Simulation summary

Q: What does r2SCAN+SOC give for Sb substituting for As (next to 4 Y and 2 Zr) in Y3ZrAs4 [Cmmm] (1 in 16)?
A: The DOS near EF (about ±0.4 eV) is 0.254 states/eV per atom.

Q: What does PET-OMat-S (machine-learned potential) give for YSc3Si6Ge6 [Cm]?
A: The mean atomic volume is 18 Å3/atom.

Q: What does HSE06 give for the (101) surface of Y2ScGe2 [P4/mbm] (9.1 Å film)?
A: The vacuum work function is 3.3 eV.

Task: estimate the HSE06 result for a lead dopant on a silicon site in SiO2 [P6322, #182] (sublattice concentration 1/12).
Answer: lattice parameter along the a axis 5.127 Å, lattice parameter c 8.693 Å, average of the 4 shortest interatomic distances from the doping site 2.000 Å and lattice volume change on a per-atom basis 3.551 %

Task: estimate the PBEsol result for a neutral phosphorus-site vacancy in MnMoP2 [P63/mmc, #194] (periodic cell with 32 atoms).
Answer: DOS near EF (about ±0.4 eV) 0.623 states/eV per atom, spin polarization P close to the Fermi level -7.31 %, total spin magnetic moment of the cell 11.31 μB and highest spin magnetic moment among all atomic sites 1.861 μB

Task: estimate the r2SCAN result for a neutral silicon-on-tellurium antisite (site 1 of 2) in Y4SiSbTe2 [P2/m, #10] (32-atom host supercell, chemical potentials taken from the elemental phases).
Answer: defect formation enthalpy ΔHf 1.6 eV

Q: What does PET-OMAD-S (machine-learned potential) give for In4PSb3 [R3m, #160] (remark: without LO-TO splitting)?
A: The ω_max(Γ) is 294 cm⁻¹.

Q: What does OFR2 give for TaPt3Se8 [P-3m1, #164]?
A: The DOS near EF (about ±0.4 eV) is 0.246 states/eV per atom.

Task: estimate the HSE06 result for the (110) face of Sr2P2O7 [C2/m, #12] (t_film = 11.4 Å).
Answer: calculated VBM–CBM gap 5.6 eV

Task: estimate the r2SCAN+D3(BJ) result for BaTiF5 [C2/c, #15].
Answer: highest spin magnetic moment among all atomic sites 0.758 μB

Task: estimate the PBEsol result for ScBi3O6 [P21/c, #14].
Answer: ΔEf -1.8 eV/atom

Task: estimate the PBEsol result for a neutral Ir vacancy in IrRh7 [Fm-3m] (32-atom cell, Rh-rich).
Answer: defect formation enthalpy ΔHf 1.8 eV